First-principles data

1. tetragonal Pd2Ge (I4/mmm): HSE12s (remark: doubtful: it includes the strain energy of another functional's geometry) total energy with respect to the P-62m structure 137.9 meV/atom